transition-state theory with Eckart tunneling on r2SCAN-D4//ωB97X-D3(BJ) gives the protonolysis reaction TaF5 + (CH3)2NNH2 → Ta(CH3N(CH3)NH)F4 + HF in the gas phase (remark: the same calculation in ωB97M-V missed its lab check on rates; the pair may be trapped as a complex) a log₁₀ of the rate coefficient in cm³ molecule⁻¹ s⁻¹ at 100 °C in the high-pressure limit of -14.7, a log₁₀ of the rate coefficient in cm³ molecule⁻¹ s⁻¹ at 200 °C in the high-pressure limit of -14.8, a log₁₀ of the rate coefficient in cm³ molecule⁻¹ s⁻¹ at 300 °C in the high-pressure limit of -14.8 and a log₁₀ of the rate coefficient in cm³ molecule⁻¹ s⁻¹ at 400 °C in the high-pressure limit of -14.8. transition-state theory with Eckart tunneling on ωB97M-V//ωB97X-D3(BJ) predicts that the reaction of TaI5 with HCl to form TaClI4 and HI in the gas phase (remark: this method missed its lab check on rates) has a log₁₀ of the rate coefficient in cm³ molecule⁻¹ s⁻¹ at 100 °C in the high-pressure limit of -16.3, a log₁₀ of the rate coefficient in cm³ molecule⁻¹ s⁻¹ at 200 °C in the high-pressure limit of -15.6, a log₁₀ of the rate coefficient in cm³ molecule⁻¹ s⁻¹ at 300 °C in the high-pressure limit of -15.1 and a log₁₀ of the rate coefficient in cm³ molecule⁻¹ s⁻¹ at 400 °C in the high-pressure limit of -14.8.